Calculated properties

Crystal  Space group  Functional  Density of states within about 0.4 eV of the Fermi energy [states/eV per atom]  Spin polarization P close to the Fermi level [%]  Maximum spin magnetic moment on a single atom [μB]
Co3NiGeSi3  Amm2  GGA-PBEsol  0.620  -19.68  0.394